[HSE06 hybrid DFT] Rb2ZrF6 (space group P-3m1): calculated smallest direct band-gap energy Eg,dir = 9.12 eV